First-principles data

| formula | space group | case | method | remark | result | measured |
|---|---|---|---|---|---|---|
| SrMn2C2 | I4/mmm, no. 139 | - | HISS | - | frequency of the lowest Γ-point optical mode (negative values denote imaginary frequencies) 76.28 cm⁻¹ | - |
| CaF2-type NiSi2 | - | +1.5% biaxial strain in the (110) plane | optPBE-vdW | - | frequency of the lowest Γ-point optical mode (negative values denote imaginary frequencies) 264.3 cm⁻¹ | - |
| PdCoSi2 | P21, no. 4 | - | MACE-MPA-0 (machine-learned potential) | - | frequency of the lowest Γ-point optical mode (negative values denote imaginary frequencies) 81.49 cm⁻¹ | - |
| yuanjiangite (AuSn) | - | +1% uniaxial strain along [11-20], other dimensions held | DFT (PBEsol) | - | frequency of the lowest Γ-point optical mode (negative values denote imaginary frequencies) 51.20 cm⁻¹; EPC constant λ 0.495; electronic mean free path ℓ at 300 K 10.36 nm | - |
| CuTiSn | P63mc, no. 186 | - | DFT (PBEsol) | - | frequency of the lowest Γ-point optical mode (negative values denote imaginary frequencies) 75.84 cm⁻¹ | - |
| ordered Rb2Se0.5S2.5 | Cm, no. 8 | - | DFT (PBEsol) | - | frequency of the lowest Γ-point optical mode (negative values denote imaginary frequencies) 45.15 cm⁻¹ | - |
| Ba2InO3Br | P4/nmm, no. 129 | - | DFT (r2SCAN) | - | frequency of the lowest Γ-point optical mode (negative values denote imaginary frequencies) 38.27 cm⁻¹; ⟨ε∞⟩ 3.975; n∞ (orientational average) 1.994 | - |
| Mg2GaPN4 | Pmn21, no. 31 | +1.6% biaxial strain in the (001) plane, other dimensions held | DFT (r2SCAN) | - | frequency of the lowest Γ-point optical mode (negative values denote imaginary frequencies) 155.6 cm⁻¹; ⟨ε∞⟩ 4.428; n∞ (orientational average) 2.104 | - |
| h-BN | P63/mmc, no. 194 | +3% shear strain between [0001] and [1-100] | rev-vdW-DF2 | doubtful: the differences between the cells may be largely numerical noise or rounding | frequency of the lowest Γ-point optical mode (negative values denote imaginary frequencies) 83.38 cm⁻¹ | - |
| KBiIn2I5Cl | P1 | - | DFT (r2SCAN) | - | frequency of the lowest Γ-point optical mode (negative values denote imaginary frequencies) 28.44 cm⁻¹ | - |
| HgCd3Se2Te2 | Amm2, no. 38 | - | DFT (r2SCAN) | - | frequency of the lowest Γ-point optical mode (negative values denote imaginary frequencies) 21.35 cm⁻¹; average κL at 300 K 1.449 W/m·K; directionally averaged lattice thermal conductivity at 300 K without isotope scattering 1.458 W/m·K | - |
| Ga7P2As3Sb2 | R3m | - | PET-MAD-S 1.6 (machine-learned potential) | - | frequency of the lowest Γ-point optical mode (negative values denote imaginary frequencies) 32.93 cm⁻¹ | - |
| BaSr2Hf3O9 | P4/mmm, no. 123 | - | MACE-MPA-0+D3(BJ) (machine-learned potential) | - | frequency of the lowest Γ-point optical mode (negative values denote imaginary frequencies) 19.59 cm⁻¹ | - |
| LaBiCu2O2Te2 | P4mm | on the lattice of LaYCu2O2Te2 | DFT (PBEsol) | - | frequency of the lowest Γ-point optical mode (negative values denote imaginary frequencies) 43.43 cm⁻¹ | - |
| KRbLi2ZrTe4 | P2, no. 3 | - | hybrid DFT (HSE06) | - | frequency of the lowest Γ-point optical mode (negative values denote imaginary frequencies) 27.15 cm⁻¹ | - |
| RbB2NbO6 | R-3, no. 148 | on the lattice of KB2NbO6 | DFT (r2SCAN) | - | frequency of the lowest Γ-point optical mode (negative values denote imaginary frequencies) 96.40 cm⁻¹; ⟨ε∞⟩ 3.490; n∞ (orientational average) 1.868; birefringence Δn (ne − no) -0.295 | unstrained RbB2NbO6 (phase not stated): refractive index = 1.777 (at 589 nm, middle principal value) |
| CaCdO2 | R-3m, no. 166 | - | SevenNet-l3i5 (machine-learned potential) | - | frequency of the lowest Γ-point optical mode (negative values denote imaginary frequencies) 119.3 cm⁻¹ | - |
| CsMgSb | P4/nmm, no. 129 | - | DFT-LDA | - | frequency of the lowest Γ-point optical mode (negative values denote imaginary frequencies) 54.23 cm⁻¹ | - |
| InGa2AlP2As2 | Cm, no. 8 | - | SevenNet-0 (machine-learned potential) | - | frequency of the lowest Γ-point optical mode (negative values denote imaginary frequencies) 59.64 cm⁻¹ | - |
| LuNi2Si2 | I4/mmm, no. 139 | - | hybrid DFT (HSE06) | - | frequency of the lowest Γ-point optical mode (negative values denote imaginary frequencies) 139.3 cm⁻¹ | - |
| Zn6HfO8 | Fm-3m, no. 225 | - | HISS | - | frequency of the lowest Γ-point optical mode (negative values denote imaginary frequencies) 37.28 cm⁻¹ | - |
| ordered Si0.5Ge0.5 | Amm2, no. 38 | - | GFN1-xTB (tight binding) | - | frequency of the lowest Γ-point optical mode (negative values denote imaginary frequencies) 59.96 cm⁻¹ | - |
| Ag2ZnSnS4 | I-42m, no. 121 | +1.5% biaxial strain in the (001) plane, other dimensions held | DFT (r2SCAN) | - | frequency of the lowest Γ-point optical mode (negative values denote imaginary frequencies) 46.20 cm⁻¹ | - |
| ordered PtI0.5Br1.5 | P1, no. 1 | -3% biaxial strain in the (001) plane, other dimensions held | DFT (r2SCAN) | - | frequency of the lowest Γ-point optical mode (negative values denote imaginary frequencies) 35.56 cm⁻¹; ⟨ε∞⟩ 7.101; n∞ (orientational average) 2.665 | - |
| AlGa3P2As2 | P3m1, no. 156 | at 4 GPa | PET-MAD-S 1.6 (machine-learned potential) | - | frequency of the lowest Γ-point optical mode (negative values denote imaginary frequencies) 56.46 cm⁻¹ | - |
| ordered Cd0.5Zn0.5O | P63/mmc, no. 194 | - | DFT (r2SCAN) | - | frequency of the lowest Γ-point optical mode (negative values denote imaginary frequencies) -26.68 cm⁻¹ | - |
| La3YB4S12 | Pm, no. 6 | - | DFT (r2SCAN) | - | frequency of the lowest Γ-point optical mode (negative values denote imaginary frequencies) 32.07 cm⁻¹; ⟨ε∞⟩ 5.300; n∞ (orientational average) 2.302 | - |
| Y2Sc2CAs2 | I4/mmm, no. 139 | - | PET-OMAD-S (machine-learned potential) | - | frequency of the lowest Γ-point optical mode (negative values denote imaginary frequencies) 93.20 cm⁻¹ | - |
| K2SrZn2S4 | C2/m, no. 12 | - | DFT (PBEsol) | - | frequency of the lowest Γ-point optical mode (negative values denote imaginary frequencies) 57.03 cm⁻¹; ⟨ε∞⟩ 4.403; n∞ (orientational average) 2.098 | - |
| Rh2ZnAl | Fm-3m, no. 225 | +2% uniaxial strain along [001], other dimensions held | DFT (PBEsol) | - | frequency of the lowest Γ-point optical mode (negative values denote imaginary frequencies) 182.9 cm⁻¹ | - |
| 33R-SiC | - | +0.5% biaxial strain in the (11-20) plane | DFT (r2SCAN) | - | frequency of the lowest Γ-point optical mode (negative values denote imaginary frequencies) 85.43 cm⁻¹ | - |
| B3PAsSb | Cm | +0.8% uniaxial strain along [100] | DFT (r2SCAN) | - | frequency of the lowest Γ-point optical mode (negative values denote imaginary frequencies) 155.5 cm⁻¹; average κL at 300 K 145.6 W/m·K; directionally averaged lattice thermal conductivity at 300 K without isotope scattering 168.5 W/m·K | - |